GAM predicts that the (001) surface plane of LaIrGe₂ [Cmcm, no. 63] (film 8.7 angstroms in thickness) has a work function of 3.78 eV.
r2SCAN gives the (001) surface of VMo [P4/nmm] (12.2 Å film) a work function of 3.99 eV.
PBEsol predicts that the (100) surface of SrAg2GaS4 [I-42m] (13.5 Å film) has a work function of 5.96 eV.
r2SCAN predicts that the (11-20) surface plane of V₄C₃ [R-3m, no. 166] (film 7.2 angstroms in thickness) has a work function of 3.87 eV.